First-principles data

[r2SCAN+rVV10] ZrAg₃Y₃Te₈ (space group R3̄m): formation energy = -1.01 eV per atom
[r²SCAN] AgMg₄Sr₅ (space group P4/mmm): formation energy = -0.07 eV per atom